DFT results

At the r²SCAN shifted to the HSE06 gap level, Ca2YVO6 (P21/c, No. 14) shows an onset of direct absorption at 1 per μm of 3.34 eV, a computed onset above band gap of 0.13 eV, an onset of direct absorption at 10 per μm of 3.43 eV, a direct absorption at 589 nm of 0.00 per μm and an efficiency of an ideal solar cell 0.5 μm thick by direct absorption of 2.1 %.
According to DFT-r2SCAN, CrNi2Si3 (Pmc21, No. 26) has a states at the Fermi level per eV per atom of its element (Cr 3d) of 0.61, a states at the Fermi level per eV per atom of its element (Ni 3d) of 0.20 and a states at the Fermi level per eV per atom of its element (Si 3p) of 0.10.